{"formula": "GeSbTe", "sg": "P3m1", "case": "temperature: 900, bands: hse06, carriers: electrons, doping: 19", "xc": "perturbation theory (r²SCAN)", "optical dielectric constant (AMSET input)": 42.2}
{"formula": "ordered GeSe0.875S0.125", "sg": "P-1", "xc": "perturbation theory (r²SCAN)", "optical dielectric constant (AMSET input)": 12.4}
{"formula": "BiSbTe3", "sg": "C2/m", "case": "temperature: 600, bands: hse06, carriers: electrons, doping: 19", "xc": "perturbation theory (r²SCAN)", "optical dielectric constant (AMSET input)": 22.7}
{"formula": "AlKSb4", "sg": "Pnma", "case": "temperature: 600, bands: hse06, carriers: electrons, doping: 19", "xc": "perturbation theory (r²SCAN)", "optical dielectric constant (AMSET input)": 11.2}
{"formula": "CsSn3As3", "sg": "Pnma", "case": "temperature: 900, bands: hse06, carriers: electrons, doping: 19", "xc": "perturbation theory (r²SCAN)", "optical dielectric constant (AMSET input)": 10.1}
{"formula": "InCsAs4", "sg": "C2", "case": "temperature: 600, bands: hse06, carriers: electrons, doping: 19", "xc": "perturbation theory (r²SCAN)", "optical dielectric constant (AMSET input)": 8.0}
{"formula": "Bi2MgSrLi5Sb", "sg": "R3m", "case": "temperature: 600, bands: hse06, carriers: holes, doping: 19", "xc": "perturbation theory (r²SCAN)", "optical dielectric constant (AMSET input)": 10.3}
{"formula": "Mo2OsTe4", "sg": "P-1", "case": "temperature: 600, bands: hse06, carriers: holes, doping: 19", "xc": "perturbation theory (r²SCAN)", "optical dielectric constant (AMSET input)": 17.8}
{"formula": "Cu4TiSe4", "sg": "P-43m", "case": "temperature: 300, bands: hse06, carriers: electrons, doping: 19", "xc": "perturbation theory (r²SCAN)", "optical dielectric constant (AMSET input)": 9.6}
{"formula": "CoNi2CsO6", "sg": "P-31m", "case": "temperature: 600, bands: hse06, carriers: electrons, doping: 19", "xc": "perturbation theory (r²SCAN+U)", "optical dielectric constant (AMSET input)": 5.7}
{"formula": "Se5S", "sg": "C2/c", "case": "temperature: 600, bands: hse06, carriers: electrons, doping: 19", "xc": "perturbation theory (r²SCAN)", "optical dielectric constant (AMSET input)": 8.2}
{"formula": "La3Au3BiSb3", "sg": "C2", "xc": "perturbation theory (r²SCAN)", "optical dielectric constant (AMSET input)": 24.1}
{"formula": "AuCs", "sg": "Fm-3m", "case": "temperature: 600, bands: hse06, carriers: electrons, doping: 19", "xc": "perturbation theory (r²SCAN)", "optical dielectric constant (AMSET input)": 4.0}
{"formula": "CuTeCl5", "sg": "P-1", "xc": "perturbation theory (r²SCAN+U)", "optical dielectric constant (AMSET input)": 4.6}
{"formula": "BiYTe3", "sg": "Fddd", "case": "temperature: 600, bands: hse06, carriers: holes, doping: 19", "xc": "perturbation theory (r²SCAN)", "optical dielectric constant (AMSET input)": 10.7}
{"formula": "WYBaKO6", "sg": "F-43m", "case": "temperature: 900, bands: hse06, carriers: electrons, doping: 19", "xc": "perturbation theory (r²SCAN)", "optical dielectric constant (AMSET input)": 4.3}
{"formula": "Sc5Cu9Se12", "sg": "Cm", "case": "temperature: 300, bands: hse06, carriers: electrons, doping: 19", "xc": "perturbation theory (r²SCAN)", "optical dielectric constant (AMSET input)": 11.9}
{"formula": "InAlSb2", "sg": "I-42d", "case": "temperature: 300, bands: hse06, carriers: electrons, doping: 19", "xc": "perturbation theory (r²SCAN)", "optical dielectric constant (AMSET input)": 12.0}
{"formula": "Pb2TeSe", "sg": "R-3m", "case": "temperature: 900, bands: hse06, carriers: electrons, doping: 19", "xc": "perturbation theory (r²SCAN)", "optical dielectric constant (AMSET input)": 20.3}
{"formula": "HgAsP", "sg": "C2221", "case": "temperature: 600, bands: hse06, carriers: holes, doping: 19", "xc": "perturbation theory (r²SCAN)", "optical dielectric constant (AMSET input)": 14.3}
{"formula": "LiHfZrIr2CuSn2", "sg": "R3m", "case": "temperature: 600, bands: hse06, carriers: holes, doping: 19", "xc": "perturbation theory (r²SCAN)", "optical dielectric constant (AMSET input)": 20.0}